{"compound": "Ba₄Zn₃Ge₅", "space_group": "P-6m2, no. 187", "method": "DFT-r2SCAN", "average Bader charge of Ba [e]": 1.26, "average Bader charge of Zn [e]": -0.10, "average Bader charge of Ge [e]": -0.95}